1. monoclinic Sc6AlN7 in C2/m: r2SCAN+rVV10 direction-averaged hole mass mh (harmonic mean) 0.380 m0
2. 2H-SiC: DFT-PBE direction-averaged hole mass mh (harmonic mean) 0.703 m0 [measured: SiC (α, hexagonal, P63mc): hole mass = 1 m_e]
3. monoclinic H2CdSiO4 in Pm: mBJ direction-averaged hole mass mh (harmonic mean) 1.553 m0
4. monoclinic CdAl4O7 in C2/c, ε_[100] = -1.2%, uniaxial: WC (remark: doubtful) direction-averaged hole mass mh (harmonic mean) 1.592 m0